| Compound | Symmetry | Theory | Result |
|---|---|---|---|
| MnSbO4 | Cmmm | r2SCAN+rVV10 | largest atomic moment 3.27 μB; magnetisation 0.00 T; lead of parallel spins over the best other order -66 meV per magnetic atom |
| double perovskite F6GaK2Na | - | r2SCAN | energy of formation -3.09 eV/atom |